Calculated properties

crystal & space group & system & theory & calculated electronic band gap [eV] \\
\hline
Al$_{6}$PAs$_{4}$Sb & P3m1 & - & DFT-HSE06 & 1.23 \\
Ca$_{2}$LaTaO$_{6}$ & R$\bar{3}$ & at 20 GPa & DD-RSH-CAM+SOC & 6.56 \\
1T-vanadium disulfide & P$\bar{3}$m1 & - & LDA (VWN) & 0.00 \\
BeSiP$_{2}$ & I$\bar{4}$2d & - & MN15 & 3.15 \\
CrAu$_{4}$ & C2/m & biaxially strained by +4.5% in the (001) plane, cell otherwise fixed & PBEsol+SOC & 0.00 \\
CdMg$_{2}$SeTe$_{2}$ & I$\bar{4}$m2 & - & LAK & 2.27 \\
Tl3VO4 & Imm2 & +0.75% uniaxial strain along [100] & r2SCAN+SOC & 2.66 \\
Ti2CN4 & P-3m1 & on the lattice of Hf2CN4 & PBE0 & 2.42 \\